Computed values

[r2SCAN with semicore states] amorphous InGaZnO4 with a low mass density of 5.24 g cm⁻³, O atom (bonded to 2 In, 1 Ga and 1 Zn at 1.89 to 2.21 Å), melt-quench model no. 1, without defects (remark: such values missed their lab check; a learned potential made the glass): ¹⁷O C_Q = 2.18 MHz